{"formula": "bronze-phase TiO2", "case": "-0.75% uniaxial strain along [010]", "xc": "GFN1-xTB (tight binding)", "energy relative to the unstrained cell [meV/atom]": 0.345, "uniaxial stress, positive in tension [GPa]": -1.351}
{"formula": "cubic perovskite PbCsF3", "case": "+0.75% biaxial strain in the (001) plane", "xc": "PBE+D3(BJ)", "energy relative to the unstrained cell [meV/atom]": 0.449, "mean in-plane stress, positive in tension [GPa]": 0.692}
{"formula": "wurtzite InN", "sg": "P63mc", "case": "-2.25% biaxial strain in the (11-20) plane", "xc": "GFN1-xTB (tight binding)", "energy relative to the unstrained cell [meV/atom]": 7.154, "mean in-plane stress, positive in tension [GPa]": -2.962}
{"formula": "Zr2Co2In", "sg": "P4/mbm", "case": "-3% uniaxial strain along [100]", "xc": "SevenNet-l3i5 (machine-learned potential)", "energy relative to the unstrained cell [meV/atom]": 2.954, "uniaxial stress, positive in tension [GPa]": -1.811}
{"formula": "beta-V2Zn2O7", "sg": "No. 12", "case": "+3% biaxial strain in the (010) plane", "xc": "SevenNet-l3i5 (machine-learned potential)", "energy relative to the unstrained cell [meV/atom]": 8.625, "mean in-plane stress, positive in tension [GPa]": 3.629}
{"formula": "Ga7P4As2Sb", "sg": "No. 160", "case": "-0.75% uniaxial strain along [0001]", "xc": "DFT (PBE)", "energy relative to the unstrained cell [meV/atom]": 0.579, "uniaxial stress, positive in tension [GPa]": -0.959}
{"formula": "AlCo4CuSe8", "sg": "No. 216", "case": "-0.5% uniaxial strain along [111]", "xc": "DFT (PBE)", "energy relative to the unstrained cell [meV/atom]": 0.182, "uniaxial stress, positive in tension [GPa]": -0.611}
{"formula": "demicheleite-(Br) (BiSBr)", "case": "+3.6% uniaxial strain along [010], other dimensions held", "xc": "r2SCAN+rVV10", "energy relative to the unstrained cell [meV/atom]": 6.911, "uniaxial stress, positive in tension [GPa]": 2.234}
{"formula": "alpha-Si3N4", "sg": "No. 159", "case": "-3% uniaxial strain along [1-100], other dimensions held", "xc": "SevenNet-0 (machine-learned potential)", "energy relative to the unstrained cell [meV/atom]": 11.96, "uniaxial stress, positive in tension [GPa]": -12.05}
{"formula": "GaAlSb2", "sg": "Cm", "case": "+3% uniaxial strain along [010], other dimensions held", "xc": "DFT (r2SCAN)", "energy relative to the unstrained cell [meV/atom]": 8.038, "uniaxial stress, positive in tension [GPa]": 2.901}
{"formula": "trigonal NbLiO3", "case": "+6.75% shear strain between [1-100] and [0001]", "xc": "PET-MAD-S 1.6 (machine-learned potential)", "energy relative to the unstrained cell [meV/atom]": 8.658, "shear stress [GPa]": 3.873}
{"formula": "IrPtNi2Si4", "sg": "Pm", "case": "-1.2% biaxial strain in the (100) plane", "xc": "MACE-MPA-0 (machine-learned potential)", "energy relative to the unstrained cell [meV/atom]": 3.468, "mean in-plane stress, positive in tension [GPa]": -3.463}